Simulation summary

Formula	Case	Functional	Remark	E_ads of the molecule (negative = bound) [eV]
amorphous SiO₂ with 4.1 OH/nm²	bis(tert-butylimido)bis(dimethylamido)molybdenum adsorbed on a full inhibitor layer of bis(dimethylamino)dimethylsilane (bound by SiMe2(NMe2)2 + H* → SiC4H12N* + C2H7N; 2.1 per nm²), 1.45 nm² supercell	optB88-vdW//r2SCAN+rVV10	not checked against measurements; one patch of a glass that a learned potential made; the slab has a lower form	-1.14
clean (0001) surface of ruthenium	tetrakis(ethylmethylamido)hafnium adsorbed on a full inhibitor layer of butanal (bound by butanal → C4H7O* + ½ H2; 3.8 per nm²), less one molecule per cell,, 1.57 nm² supercell	optB88-vdW//r2SCAN+rVV10	not checked against measurements	-1.36
a-Si₃N₄ surface bearing 4.3 NH₂ groups and 4.3 NH groups per nm²	Mo(CO)6 adsorbed on a full inhibitor layer of HCOOH (bound by HCOOH + NH2* → CHO2* + NH3; 4.3 per nm²), 1.16 nm² supercell	optB88-vdW//r2SCAN+rVV10	not checked against measurements; one patch of a glass that a learned potential made; the slab has a lower form	-0.71
clean (110) surface of tungsten	bis(ethylbenzene)molybdenum adsorbed on a full inhibitor layer of butanethiol (bound by BuSH → C4H9* + S* + ½ H2; 2.7 per nm²), less one molecule per cell,, 1.48 nm² supercell	rev-vdW-DF2//r2SCAN+rVV10	not checked against measurements; a structure isn't fully relaxed	-1.07